First-principles data

compound	system	theory	remark	result
amorphous-phase InGaZnO4	Ga atom (bonded to 4 O and 1 H; to 4 O without the defect; 1.68 Å from the defect) at interstitial H (charge -1; as H on metal; nearest metals Zn at 1.7 Å, Ga at 1.7 Å, Ga at 3.1 Å, In at 3.4 Å and In at 3.4 Å)	r²SCAN	such values missed their lab check; a learned potential made the glass; usually not the lowest form at this charge; includes a lasting rearrangement of the glass; the sign means little, as η is near 1	quadrupole coupling C_Q of ⁷¹Ga 20.4 MHz; field-gradient asymmetry η 0.92
amorphous Ga2O3	Ga atom (bonded to 4 O; 3.67 Å from the defect) at interstitial H (charge -1; as a hydroxyl; nearest metals Ga at 2.3 Å, Ga at 2.5 Å, Ga at 2.6 Å, Ga at 2.9 Å and Ga at 3.2 Å)	r²SCAN	such values missed their lab check; a learned potential made the glass; metals trap two of the electrons, and in HSE06 such forms are almost never as stable as charge +1; includes a lasting rearrangement of the glass; the sign means little, as η is near 1	quadrupole coupling C_Q of ⁷¹Ga 13.5 MHz; field-gradient asymmetry η 0.95
amorphous In-Ga-Zn oxide (In:Ga:Zn = 1:3:2)	Ga atom (bonded to 5 O; 3.57 Å from the defect) at interstitial H (charge -1; as H on metal; nearest metals Zn at 1.6 Å, Ga at 2.2 Å, Zn at 2.7 Å, Ga at 2.9 Å and In at 3.0 Å)	r²SCAN	such values missed their lab check; a learned potential made the glass; usually not the lowest form at this charge	quadrupole coupling C_Q of ⁷¹Ga 15.2 MHz; field-gradient asymmetry η 0.16
amorphous oxide of Ga and Zn in the atomic ratio 5:1	Ga atom (bonded to 4 O; 3.75 Å from the defect) at an O vacancy (charge 0; the missing O was bonded to 3 Ga; nearest metals Ga at 1.5 Å, Ga at 1.6 Å, Ga at 2.2 Å, Ga at 3.4 Å and Ga at 3.7 Å)	LAK on r2SCAN geometries	such values missed their lab check; a learned potential made the glass	quadrupole coupling C_Q of ⁷¹Ga 26.8 MHz
amorphous In-Ga-Zn oxide (In:Ga:Zn = 1:3:6)	Ga atom (neighbours O at 1.84, 1.88 and 1.93 Å; H at 1.56 Å; nearest metal Zn at 3.02 Å; 1.56 Å from the defect) at an O vacancy holding one H (charge -1; as H on metal; the missing O was bonded to 2 Ga and 2 Zn; nearest metals Ga at 1.8 Å, Ga at 2.2 Å, Zn at 2.4 Å, Zn at 2.6 Å and Zn at 2.9 Å)	HSE06 on r2SCAN geometries	such values missed their lab check; a learned potential made the glass; metals trap two of the electrons, and in HSE06 such forms are almost never as stable as charge +1; the sign means little, as η is near 1	quadrupole coupling C_Q of ⁷¹Ga -18.3 MHz; field-gradient asymmetry η 0.97
amorphous phase of In-Ga-Zn-O with 2:2:1 cation stoichiometry	Ga atom (bonded to 4 O at 1.81 to 1.86 Å), defect-free, quenched sample 1	r2SCAN with semicore states	such values missed their lab check; a learned potential made the glass; the sign means little, as η is near 1	quadrupole coupling C_Q of ⁷¹Ga 19.6 MHz
amorphous phase of In-Ga-Zn-O with 3:1:2 cation stoichiometry	Ga atom (bonded to 4 O; 3.29 Å from the defect) at interstitial H (charge -1; as a hydroxyl; nearest metals Ga at 2.5 Å, In at 2.8 Å, Zn at 2.8 Å, Zn at 3.2 Å and Ga at 3.3 Å)	HSE06 on r2SCAN geometries	such values missed their lab check; a learned potential made the glass; it may ionize in a larger cell; metals trap two of the electrons, and in HSE06 such forms are almost never as stable as charge +1	quadrupole coupling C_Q of ⁷¹Ga -18.8 MHz
amorphous In-Ga-Zn oxide (In:Ga:Zn = 5:1:3)	Ga atom (bonded to 4 O at 1.83 to 1.90 Å), defect-free, quenched sample 2	HSE06 on r2SCAN geometries	such values missed their lab check; a learned potential made the glass	quadrupole coupling C_Q of ⁷¹Ga 17.1 MHz
amorphous phase of In-Ga-Zn-O with 1:1:2 cation stoichiometry	Ga atom (bonded to 4 O at 1.80 to 1.92 Å) (the higher in coupling of 2 such), defect-free, quenched sample 2	r2SCAN with semicore states	such values missed their lab check; a learned potential made the glass	quadrupole coupling C_Q of ⁷¹Ga 25.3 MHz
amorphous phase of In-Ga-Zn-O with 2:1:1 cation stoichiometry	Ga atom (bonded to 5 O; 3.93 Å from the defect) at interstitial H (charge +1; as a hydroxyl; nearest metals Zn at 2.3 Å, Zn at 2.3 Å, In at 2.6 Å, Ga at 2.8 Å and In at 3.0 Å)	HSE06 on r2SCAN geometries	such values missed their lab check; a learned potential made the glass	quadrupole coupling C_Q of ⁷¹Ga 12.1 MHz
amorphous In-Ga-Zn oxide (In:Ga:Zn = 1:1:4)	Ga atom (bonded to 4 O at 1.82 to 1.92 Å), defect-free, quenched sample 3	LAK on r2SCAN geometries	such values missed their lab check; a learned potential made the glass	quadrupole coupling C_Q of ⁷¹Ga -16.4 MHz
amorphous phase of In-Ga-Zn-O with 1:4:1 cation stoichiometry	Ga atom (bonded to 4 O; 3.43 Å from the defect) at an O vacancy holding one H (charge -1; as H on metal; the missing O was bonded to 1 In and 2 Ga; nearest metals Ga at 1.7 Å, In at 1.8 Å, Ga at 2.3 Å, Ga at 3.2 Å and Ga at 3.3 Å)	HSE06 on r2SCAN geometries	such values missed their lab check; a learned potential made the glass; metals trap two of the electrons, and in HSE06 such forms are almost never as stable as charge +1	quadrupole coupling C_Q of ⁷¹Ga 9.1 MHz
amorphous phase of In-Ga-Zn-O with 1:2:1 cation stoichiometry	Ga atom (bonded to 4 O at 1.84 to 1.86 Å), defect-free, quenched sample 3	r2SCAN with semicore states	such values missed their lab check; a learned potential made the glass	quadrupole coupling C_Q of ⁷¹Ga 11.8 MHz
amorphous Ga-Zn oxide (Ga:Zn = 1:5)	Ga atom (bonded to 5 O; to 4 O without the defect; 3.64 Å from the defect) at an O vacancy holding one H (charge -1; as H on metal; the missing O was bonded to 2 Ga and 1 Zn; nearest metals Ga at 1.7 Å, Zn at 1.8 Å, Ga at 2.5 Å, Zn at 3.1 Å and Zn at 3.3 Å)	r²SCAN	such values missed their lab check; a learned potential made the glass; metals trap two of the electrons, and in HSE06 such forms are almost never as stable as charge +1	quadrupole coupling C_Q of ⁷¹Ga -26.5 MHz; field-gradient asymmetry η 0.27
amorphous oxide of In and Ga in the atomic ratio 1:2	Ga atom (bonded to 4 O at 1.83 to 1.96 Å) (the lower in coupling of 2 such), defect-free, quenched sample 2	r2SCAN with semicore states	such values missed their lab check; a learned potential made the glass	quadrupole coupling C_Q of ⁷¹Ga 22.1 MHz
amorphous phase of In-Ga-Zn-O with 4:1:1 cation stoichiometry	Ga atom (bonded to 4 O; 2.85 Å from the defect) at an O vacancy holding one H (charge -1; as H on metal; the missing O was bonded to 1 In and 2 Ga; nearest metals Zn at 1.7 Å, In at 1.8 Å, In at 2.3 Å, In at 2.4 Å and Ga at 3.5 Å)	LAK on r2SCAN geometries	such values missed their lab check; a learned potential made the glass; metals trap two of the electrons, and in HSE06 such forms are almost never as stable as charge +1	quadrupole coupling C_Q of ⁷¹Ga 18.8 MHz
amorphous oxide of In and Ga in the atomic ratio 1:1	Ga atom (bonded to 4 O; to 5 O without the defect; 2.25 Å from the defect) at an O vacancy (charge 0; the missing O was bonded to 2 In and 1 Ga; nearest metals In at 1.6 Å, In at 1.8 Å, Ga at 2.2 Å, Ga at 3.6 Å and Ga at 3.7 Å)	HSE06 on r2SCAN geometries	such values missed their lab check; a learned potential made the glass	quadrupole coupling C_Q of ⁷¹Ga -16.8 MHz